We ran LDA on TaNi₂Cu (I4/mmm, No. 139) and found that its cell volume per atom is 11.9 Å³ per atom.
We ran PET-MAD-S 1.6 (machine-learned potential) on MgCd₂Zn₂S₅ (R3m, No. 160) and found that its cell volume per atom is 22.4 Å³ per atom.